DFT results

Q: What does r²SCAN+rVV10 give for the band of the rock of CH3 bonded to C (2 modes per cell) at the reacting site before the step Et* + H* → C2H6 (earlier: C2H6 dissociates at a bond to H) on clean Ru(0001) surface (in-plane cell area of 1.0 nm²) (remark: not checked against measurements)?
A: The infrared intensity (per cell, field normal to the surface) is 0.0 km/mol.

Task: estimate the DFT (PBEsol) result for tantalum(III) nitride (P-6m2, no. 187) (WC-type, [0001] tension under a constant hydrostatic tensile stress of 2 GPa, other stress components relaxed, stress and strain relative to the hydrostatic state) (remark: past the first instability in r2SCAN).
Answer: true tensile stress (at 17.5% tensile strain) 92.2 GPa, true tensile stress (at 20% tensile strain) 99.3 GPa, true tensile stress (at 22.5% tensile strain) 105.3 GPa, true tensile stress (at 25% tensile strain) 109.8 GPa, true tensile stress (at 27.5% tensile strain) 113.2 GPa and true tensile stress (at 30% tensile strain) 115.1 GPa

Task: estimate the rev-vdW-DF2 result for the step in which adsorbed (CH3)3CNH2 and adsorbed O react to give adsorbed CH3C(CH2)(CH3)NH2 and adsorbed OH on Mo(110).
Answer: C-H distance in the transition state (breaking bond) 1.48 Å, H-O distance in the transition state (forming bond) 1.21 Å, magnitude of the transition state's imaginary frequency (rigid slab) 1288 cm-1, net Bader charge on the adsorbate in the transition state -1.05 e and zero-point correction to the forward barrier -0.14 eV

Q: What does r²SCAN+rVV10 give for Ca-alloyed SrTiO3 perovskite with 4 Ca on the Sr sublattice per 8 formula units (one quasi-random cell, (001) film at +3% biaxial strain, space group Pm) (remark: not checked against measurements; for one orientation of the dopants)?
A: The largest displacement of O from its ideal site is 0.43 Å.

Q: What does DFT (r2SCAN) give for a vacancy–N defect pair (Va_O–N_O) in indium gallium zinc oxide (P2/m, no. 10) (cation-ordered structure, O site coordinated by 2 Ga + 2 Zn (mean distance 1.99 Å) and O site coordinated by 2 Ga + 2 Zn (mean distance 1.99 Å), total magnetic moment 1 μB for q = +2 and 0 μB for q = +1, metastable configuration at q = +2) (remark: the pair isn't bound at some charges; one charge would lose its carrier to a band; such energies were too low in their lab check)?
A: The vertical emission energy if radiative (electron capture at charge +2) is 1.26 eV and the vertical photoionization energy (hole release from charge +2) is 0.53 eV.

Q: What does LDA on r²SCAN geometries give for glide by [010] on the (001) slip plane of platinum monosilicide (Pnma, no. 62) (spacing of the two atomic layers either side of the cut: 0.98 Å, lattice constants in the order b < a < c) (remark: not checked against measurements)?
A: The unstable stacking fault energy (relaxed only along the normal) is 1636 mJ/m².

Q: What does ωB97M-V/SMD//B3LYP-D4 give for the second intermediate in the aqueous cleavage of the Si-O bond of Si(OH)3-OAs(OH)2 (a cluster model of arsenic-doped oxide) by HF2⁻ (3 further explicit waters, etchant at 1 mol/L, associative path; at this point: adduct)?
A: The Si-O Wiberg bond order (bond to the leaving group) is 0.37, the intrinsic atomic orbital charge on the central Si is 1.90 e, the intrinsic atomic orbital charge on the leaving O is -0.79 e and the Si-F Wiberg bond order (new bond) is 0.51.

Task: estimate the r²SCAN+rVV10 result for wurtzite Zn0.67Mg0.33O with Ge on 2.08% of the cation sites and compensating vacancies on 2.08% of the cation sites (stress-free, one quasi-random Zn30Mg16GeO48 cell) (remark: not checked against measurements).
Answer: static permittivity perpendicular to c (at fixed strain) 7.42 and static permittivity along c (at fixed strain) 8.54